According to ωB97M-V//ωB97X-D3(BJ), gaseous Ni(tmeda)(SiH3)Cl (tmeda: tetramethylethylenediamine) has a ΔEST (triplet minus singlet) of 4.5 kJ mol⁻¹.